Calculated properties

Ba1 Ga1 Si1 Sr1 Zn2 in P3m1, #156 was studied in WC (remark: doubtful: the average over energy may be far from the value at the Fermi level itself, and can even change the other way), where its density of states within about 0.2 eV of the Fermi level equals 0.598 states/eV per atom.